We ran GGA-PBEsol on Sr2CaSe3 [P-3m1, trigonal] and found that its single-crystal elastic constant C13 is 32.22 GPa, its single-crystal elastic constant C33 is 78.74 GPa, its single-crystal elastic constant C44 is 38.98 GPa, its Poisson's ratio (Voigt–Reuss–Hill average) is 0.235, its longitudinal wave velocity of the polycrystalline aggregate is 4.463 km/s and its polycrystalline shear wave velocity is 2.627 km/s.

When Hf2ZrRh [P4/mmm] (-1.6% uniaxial strain along [110]) is calculated with GGA-PBEsol, the lowest optical-branch frequency at the BZ center (negative for an imaginary mode) is 81.06 cm⁻¹.

We ran GGA-PBEsol on BiSeO [I4/mmm, tetragonal] and found that its theoretical electronic band gap is 0.29 eV.

When MnPbO3 [R-3, rhombohedral] is calculated with GGA-PBEsol (remark: without LO-TO splitting), the ω_max(Γ) is 664 cm⁻¹.